{"compound": "GdBi₃₀CrSe₄₀S₈", "space_group": "P1", "method": "r2SCAN+rVV10", "remark": "the magnetic order is undecided", "largest site-resolved magnetic moment [μB]": 6.99, "spontaneous magnetization [T]": 0.05, "energy of the lowest non-ferromagnetic order relative to the ferromagnetic state [meV per magnetic atom]": 0.0}
{"compound": "RbTcO3", "space_group": "Pm-3m", "method": "r2SCAN+rVV10", "largest site-resolved magnetic moment [μB]": 0.72, "spontaneous magnetization [T]": 0.00, "absolute spin polarisation at the Fermi level [%]": 0.00, "energy of the lowest non-ferromagnetic order relative to the ferromagnetic state [meV per magnetic atom]": -34}